First-principles data

Q: What does harmonic transition-state theory on optB88-vdW//rev-vdW-DF2 give for metal–ligand bond scission on Ir(111) (Ir(cyclo[C(CH2)CHCHCHCH])(cod)* → Ir(cod)* + cyclo[C(CH2)CHCHCHCH]*) (cod: 1,5-cyclooctadiene) (remark: the same calculation in rev-vdW-DF2 missed its lab check on barriers; an adsorbate's ring lies on the surface, and has nearly left its metal)?
A: The log₁₀ of the forward rate constant k_f (s⁻¹) at 200 °C is 9.4, the log₁₀ of the forward rate constant k_f (s⁻¹) at 300 °C is 10.2 and the log₁₀ of the forward rate constant k_f (s⁻¹) at 400 °C is 10.7.

Task: estimate the r2SCAN+rVV10 result for a free-standing (101) film of 6 cation layers cut from tetragonal (P42/nmc) HfO2 (indexed on a 3.6 × 3.6 × 5.2 Å cell, with 2 H2O taken up on each face, doped with 1 Al for Hf and 1 interstitial H per 45 Å² cell, dopants in the outermost cation layer at the face with the lower vacuum level before doping) (remark: this method missed its lab check; the doped film is only metastable; the doped film is only metastable with the dopants in the middle).
Answer: Al segregation energy with respect to the middle of the slab (negative values favor segregation) -1.406 eV per Al